Calculated properties

compound	space group	system	method	V/N [Å³/atom]
monoclinic RuPd2NiSi4	Pm, No. 6	-	DFT (PBEsol)	13
trigonal Hg3S2Te	P3m1, No. 156	-	r2SCAN meta-GGA	29
rhombohedral Co2Ni3Si10	R-3m, No. 166	-	DFT (PBEsol)	13
SnSi4C3Ge2	P3m1	at 2.5 GPa	GFN1-xTB (tight binding)	16